According to G0W0 with spin-orbit coupling, monoclinic Ag2CdSiSe3S in Pc, monoclinic has a calculated electronic band gap of 2.10 eV.